We ran RPBE ΔSCF on r2SCAN+rVV10 geometries on an S atom (in OS; bonded to O, and to O and Ir of the surface) of reacted SOCl2 (split into ClOS (on Ir and O) and Cl (on Ir)) on (2×2) phase of fcc-site O on Ir(111) at 1/4 ML coverage (adsorbed at a surface density of 0.98 × 10¹⁴ per cm²) (remark: other products may be lower) and found that its core-level S 2p3/2 binding energy (from the Fermi level, calibrated to one measured line) is 165.26 eV.
We ran DD-PBE0 on r2SCAN+rVV10 geometries on orthorhombic perovskite NbRbO3 (remark: the perovskite cell is probably only metastable; one mode may be slightly unstable) and found that its computed band gap is 3.85 eV.
When a surface Co atom (bonded to 9 Co, and to Cl of the adsorbate; 0.1 Å above the adsorbate-free surface's top heavy atom; one of 6 alike) beside reacted AlMeCl2 (split into CH3Al (on Co) and 2 × Cl (on Co)) on uncovered (0001) face of cobalt (adsorbed at a surface density of 1.19 × 10¹⁴ per cm²) is calculated with r2SCAN ΔSCF on r2SCAN+rVV10 geometries (remark: its lab check passed, but had no case like this; other products may be lower; about the mean of a spin-split line), the core-level Co 2p3/2 binding-energy shift (relative to the substrate's own line) is -0.12 eV, the initial-state part of the Co 2p3/2 shift (relative to the substrate's own line) is -0.14 eV and the final-state (screening) part of the Co 2p3/2 shift (relative to the substrate's own line) is 0.02 eV.
We ran DFT-PBEsol on w-ZnO with 4.17% Al and 2.08% compensating vacancies on the cation sublattice (zero external stress, random alloy modelled by one Zn45Al2O48 SQS, no domain walls) (remark: not checked against measurements; the gap is narrow, which makes responses unsure) and found that its elastic constant C11 is 193 GPa, its elastic constant C12 is 115 GPa, its elastic constant C13 is 101 GPa, its elastic constant C33 is 203 GPa and its elastic constant C44 is 36 GPa.
We ran DFT-HSE06 on a regular O atom near the interface of Al2O3 on cation-terminated In0.5Ga0.5As(001) (1.2 Å into the amorphous Al2O3 from interface 1, the upper cation-terminated (001) face of In0.5Ga0.5As against Al2O3, total charge +1, reaction: H in a bond of the channel → H on the interface's O) (remark: one path at one site in one model; the bonds that change differ from those named; not checked against measurements) and found that its forward barrier is 1.22 eV, its reverse barrier is 1.71 eV and its reaction energy (final less initial state) is -0.49 eV.
We ran DFT-HSE06 on a Hf atom (bonded to 5 O at 1.94 to 2.16 Å; 2.3 Å from the defect's centre; 1.1 Å into the orthorhombic Hf0.5Zr0.5O2 from the interface) at an O vacancy (charge 0; 0.6 Å into the amorphous SiO2 from the interface) in a stack of orthorhombic Hf0.5Zr0.5O2(100) on amorphous SiO2 (remark: one small model of the interface; the alloy is an ordered stand-in; includes a wider rearrangement of the stack) and found that its intrinsic-atomic-orbital (IAO) charge of Hf (ground state) is 1.60 e.
We ran HSE06 on r2SCAN geometries on an O atom (bonded to 3 In and 1 Zn; 3.29 Å from the defect) at an O vacancy with one H 2.8 Å away (charge -1; as H on metal; the missing O was bonded to 2 In, 1 Ga and 1 Zn; the metals nearest to the vacant site are In at 1.5 Å, In at 2.1 Å, Zn at 2.2 Å, Ga at 2.2 Å and Ga at 3.4 Å) in In-Ga-Zn oxide (amorphous, 3:1:2 metal atomic ratio) (remark: such values missed their lab check; a learned potential made the glass; metals trap two of the electrons, and in HSE06 such forms are almost never as stable as charge +1) and found that its quadrupole coupling C_Q of ¹⁷O is 3.06 MHz.
We ran r2SCAN+rVV10 on the reaction N-Si(SiCl3)Cl2* + NH2 → N-Si(SiCl3)Cl(NH2)* + Cl (ligand's substitution by a radical; following N-H* + Si2Cl6 → N-Si(SiCl3)Cl2* + HCl; the grafted Si is bonded to one NH of the surface; SiCl3 = trichlorosilyl) on β-Si3N4(0001) surface with 6.0 NH2/nm² and 6.0 NH/nm² (1.50 nm² supercell) (remark: charges from the smooth valence density) and found that its Bader charge of the reacting Si atom at the transition state is 2.51 e, its Bader charge of the reacting Cl atom at the transition state is -0.75 e and its Bader charge of the reacting N atom at the transition state is -0.94 e.
When a nitrogen–fluorine defect pair (NO–FO) in MgO (charge +1, spin 1/2, about C2 symmetry, nucleus: O with 6 Mg at 2.08 to 2.15 Å, 2.92 Å from the atom with the most spin, mean of 2 alike) is calculated with PBEsol on HSE06 geometries, the isotropic ¹⁷O hyperfine coupling a is -5.01 MHz, the axial ¹⁷O hyperfine coupling b (A∥ = a + 2b) is -7.17 MHz, the quadrupole coupling eQVzz/h of ¹⁷O is -0.55 MHz and the net spin on the atom (in its Voronoi cell) is 0.043 electrons.
We ran DFT-r2SCAN on Si on Al's site near the interface of Al2O3 on Si(001) (1.6 Å inside the a-Al2O3 layer, measured from interface 2 at the lower Si (001) face, site with 4 O neighbours) (remark: one site in one model; one charge is only metastable; the glass itself may hold the carrier; the same calculation in HSE06 missed its lab check) and found that its transition level above valence band of Si (+1/-1) is 1.27 eV.
We ran DD-RSH-CAM on a substitutional ruthenium impurity at the aluminum site (RuAl) in normal spinel Al2MgO4 (remark: a further charge may be stable) and found that its highest stable charge is 2 e and its lowest stable charge is -2 e.
When the aqueous cleavage of the Si-F bond of Si(OH)3-F by acid hydrolysis with H3O⁺ (1 further explicit water, etchant at 1 mol/L, associative path) is calculated with ωB97M-V/C-PCM//B3LYP-D4 (remark: this method missed its lab check; with so few waters the separated reactants lie too high, so the etchant seems too reactive), the Gibbs energy of the reactant complex relative to the separated reactants (25 °C) is 24.2 kJ/mol, the Gibbs energy of the first transition state relative to the separated reactants (Si-O forms, 25 °C) is 59.4 kJ/mol, the Gibbs energy of the intermediate relative to the separated reactants (adduct, 25 °C) is 57.2 kJ/mol, the Gibbs energy of the second transition state relative to the separated reactants (Si-F breaks and H transfer, 25 °C) is 106.7 kJ/mol and the Gibbs energy of the product complex relative to the separated reactants (25 °C) is 71.5 kJ/mol.
When a substitutional copper impurity at the lanthanum site (CuLa) in hexagonal La2O3 (N↑ − N↓ equivalent to 1 μB at q = -1 and 0 μB at q = -2) is calculated with DD-r2SCAN (remark: it has rearranged away from the named sites; one vibration describes it poorly; such barriers missed their lab check, and real ones can be far lower), the classical capture barrier from the configuration-coordinate curves (electron capture at charge -1) is 0.14 eV and the Marcus capture barrier (electron capture at charge -1) is 0.12 eV.
When an O atom (bonded to 3 Ga; to 2 Ga without the defect; 3.90 Å from the defect) at interstitial H (charge -1; as a hydroxyl; nearest metals Ga at 2.2 Å, Ga at 2.3 Å, In at 2.7 Å, Ga at 3.3 Å and Ga at 3.6 Å) in amorphous oxide of In and Ga in the atomic ratio 1:5 is calculated with LAK on r2SCAN geometries (remark: such values missed their lab check; a learned potential made the glass; the structure isn't a minimum in HSE06; it may ionize in a larger cell; metals trap two of the electrons, and in HSE06 such forms are almost never as stable as charge +1), the quadrupole coupling C_Q of ¹⁷O is 5.07 MHz.
We ran DFT-r2SCAN on an additional B atom in a-Ti60Ni40 (in one cell, at the highest saddle of the easiest endless path, with nearby atoms Ni 1.90, Ni 1.92, Ti 2.19, Ti 2.31, Ti 2.40, Ti 2.41 Å away, without zero-point energy) (remark: not checked against measurements; a site's energy may be too low, if the glass itself settled; a most stable site has a host atom moved to another place, and a lower one may have been missed; a learned potential made the glass) and found that its activation energy of diffusion is 1.68 eV.
When the attack of HF in water that breaks the Si-Si bond of Si(OH)3-Si(SiH3)(GeH3)2 (a model cluster for SiGe) (with 3 extra explicit water molecules and 1 M etchant, via an associative route) is calculated with PBE0-D3(BJ)/SMD//B3LYP-D4 (remark: this method missed its lab check; in ωB97M-V/SMD it lies below a neighboring minimum, so is no barrier from that side), the Gibbs energy of the third transition state relative to the separated reactants (H transfer, 25 °C) is 33.1 kJ/mol.
When a shorted FeCAP made of (111)-oriented Pca21 Hf0.5Zr0.5O2 and Ru(0001) electrodes (6 cation planes thick, ordered alloy, hcp Ru strained to fit the film, abrupt single-domain model, polarization counted from cubic fluorite, with Sn in place of all the outermost cations at its top interface, polarized toward the top interface) is calculated with PBEsol on r2SCAN+rVV10 geometries (remark: the same calculation in HSE06 missed its lab check), the electron barrier (interface that the polarization points away from) is 1.58 eV, the electron barrier (interface that the polarization points toward) is 1.90 eV, the hole barrier (interface that the polarization points away from) is 2.47 eV and the hole barrier (interface that the polarization points toward) is 2.15 eV.
When a surface In atom (bonded to 5 O, and to N of the adsorbate; 1.0 Å below the adsorbate-free surface's top heavy atom; one of 2 alike) beside intact adsorbed Hf(NMe2)4 on clean In2O3(111) (bixbyite, space group Ia-3) (adsorbed at a surface density of 0.56 × 10¹⁴ per cm²) is calculated with HSE06 ΔSCF on r2SCAN+rVV10 geometries (remark: its lab check passed, but had no case like this; its calibration, in a metal, may not carry over), the core-level In 3d5/2 binding energy (from the vacuum level of the adsorbate-free surface, calibrated to one measured line) is 449.47 eV.
When a vacancy of Hf next to interstitial H in monoclinic HfO2 (P21/c) (net spin 0 μB at charge +1 and 1 μB at charge 0, in a metastable form at charge 0) is calculated with DFT-HSE06 (remark: a lower electronic state was found; the carrier changes its orbital on the way; one vibration describes it poorly; such barriers missed their lab check, and real ones can be far lower), the Marcus capture barrier (electron capture at charge +1) is 0.07 eV.
When a vacancy–tellurium defect pair (VIn–TeAs) in CuAu-type GaInAs2 (In and Ga in alternate (001) planes (the real alloy is mostly random), charge -2, atom: In with 3 As at 2.62 to 2.63 Å and 1 Te at 2.81 Å, 2.8 Å from the defect) is calculated with DFT-r2SCAN, the Bader charge of In (ground state) is 0.68 e and the change in the Bader charge of In (from the perfect crystal) is -0.03 e.
When an O atom (neighbours Ga at 1.82 Å (which has 4 O), Ga at 1.88 Å (5 O), In at 2.10 Å (5 O); 3.81 Å from the defect) at an O vacancy holding one H (charge -1; as H on metal; the missing O was bonded to 2 In, 1 Ga and 1 Zn; nearest metals Zn at 1.8 Å, Ga at 2.0 Å, In at 2.2 Å, In at 2.6 Å and In at 3.3 Å) in In-Ga-Zn oxide (amorphous, 3:2:1 metal atomic ratio) is calculated with LAK on r2SCAN geometries (remark: such values missed their lab check; a learned potential made the glass; it may ionize in a larger cell; metals trap two of the electrons, and in HSE06 such forms are almost never as stable as charge +1; includes a lasting rearrangement of the glass), the quadrupole coupling C_Q of ¹⁷O is 5.11 MHz and the field-gradient asymmetry η is 0.28.
We ran DFT-r2SCAN on heavily H-doped In2O3 (Ia-3) with 1.04% substitution on the O sublattice (4.8×10²⁰ cm⁻³) (periodically doped with neutral impurities, r2SCAN cell parameters from before doping, excluding SOC) (remark: not checked against measurements) and found that its Fermi level above the conduction band edge is 0.770 eV.
When the product complex for the gas-phase protonolysis reaction InHCl2 + H2 → InH2Cl + HCl (2S+1 = 1) is calculated with ωB97X-D3(BJ), the H-Cl distance (bond that the reaction forms) is 1.30 Å and the H-Cl Mayer bond order (bond that the reaction forms) is 0.90.
When substitutional chromium (CrAu) in cubic Au (Fm-3m, no. 225) is calculated with PBEsol on r2SCAN geometries (remark: not checked against measurements), the solution energy (against bulk Cr) is 0.25 eV.